Computed values

Calculations on a (001) slab of KMnO4 (permanganate of potash) (space group Pnma) (7.4 Å thin film) with PBEsol yield a surface energy γ of 0.11 J m⁻².
Calculations on a (010) slab of CdSnAsSb (space group Cc) (13.4 Å thin film) with PET-MAD-S 1.6+D3(BJ) (machine-learned potential) yield a surface energy γ of 0.62 J m⁻².